| Crystal | Symmetry | Functional | DOS at the Fermi level (SOC included) [per eV per atom] | Cohesive energy per atom with spin-orbit coupling (SOC) [eV atom⁻¹] |
|---|---|---|---|---|
| LaIr | P63/mmc | r2SCAN meta-GGA | 0.32 | 5.88 |